Simulation summary

tetragonal CuBa$_2$Tl$_2$O$_6$, +2.25% equibiaxial strain in (100), other strain components zero | DFT-PBE | average nearest-neighbor distance ⟨d$_{NN}$⟩: 2.151 Å | minimum distance from Cu to its nearest neighbors: 1.953 Å | distance from copper to the furthest atom in its first coordination sphere: 1.997 Å
SnGeBi$_2$Sb$_2$Te$_8$ (P2, No. 3) | DFT-HSE06 (remark: doubtful: the step to a band edge, which was taken from another method's bands, may not hold here) | calculated direct gap E$_g$,dir: 0.394 eV